DFT results

| Compound | System | Functional | Elevation above the sheet's mid-plane [Å] | Bader net charge Q_H [e] | Magnetic moment in the PAW sphere of H [μ_B] | d_min(guest H–sheet B) [Å] | Maximum atomic displacement in the sheet [Å] | Deformation energy E_def of the sheet [eV] |
|---|---|---|---|---|---|---|---|---|
| lone H atom on freestanding monolayer h-BN hosting a 21.8° tilt boundary of 5–7 rings with homonuclear B–B bonds | TS geometry for translocation, relaxed defect not the same on both sides, one termed the upper side | r²SCAN+rVV10 | 0.23 | -0.91 | 0.00 | 1.20 | 0.23 | 0.69 |